We ran PET-OMat-S (machine-learned potential) on PdNiZn2 in P4/mmm (-0.8% uniaxial strain along [110]) and found that its volume is 13.2 Å³/atom. We ran DFT (r2SCAN) on 14H-SiC in P3m1 (-0.8% uniaxial strain along [1-100]) and found that its hole mass (harmonic mean over directions) is 0.731 m_e, its energy relative to the unstrained cell is 1.057 meV/atom and its uniaxial stress, positive in tension is -4.026 GPa. Experiment gives unstrained SiC (6H, P63mc) a hole mass of 1 m_e. We ran rigid-ion Morse (force field) on GeSi2O6 in C222, orthorhombic (+3% isotropic strain within the (010) plane) and found that its energy relative to the unstrained cell is 14.92 meV/atom and its mean in-plane stress, positive in tension is 5.325 GPa. We ran DFT (PBEsol) on HfZrTiGeO8 in I-4 (+1.5% uniaxial strain along [001]) and found that its lattice constant a is 4.891 Å, its lattice constant c is 10.58 Å, its density is 6.797 g/cm³, its mean distance to the nearest neighbour is 1.873 Å, its shortest distance from Ti to its first shell of neighbours is 1.856 Å and its longest distance from Ti to its first shell of neighbours is 1.856 Å. We ran DFT (PBE) on H4MnO2BrCl in Cm, monoclinic (remark: doubtful) and found that its electron effective mass is 2.57 m_e. When SnWO5 in I4mm, tetragonal (external pressure of 8 GPa) is calculated with HSE06@PBE, the theoretical smallest direct gap is 4.305 eV. When HfVO4 in Cmmm, orthorhombic (external pressure of 8 GPa) is calculated with DFT (PBEsol), the magnetic moment is 0.17 μB/atom. We ran DFT (PBE) on PbSrZr2O6 in Pmm2 (remark: doubtful) and found that its formation energy is -2.86 eV/atom. When In2Ga3AlP6 in Cm, monoclinic (uniaxial strain ε = +1.5% along [010]) is calculated with PBE0@PBE, the theoretical smallest direct gap is 2.603 eV. When K2NiCl4 in P4/mmm, tetragonal is calculated with DFT (r2SCAN), the volume is 28.5 Å³/atom. When CaMn2As2 in P-3m1 (-2% biaxial strain in the (0001) plane) is calculated with DFT (PBE) (remark: doubtful), the density of states within about 0.2 eV of the Fermi level is 0.344 states/eV per atom. When CuCo2CrO4 in C2/m is calculated with DFT-LDA, the theoretical band gap is 0.00 eV.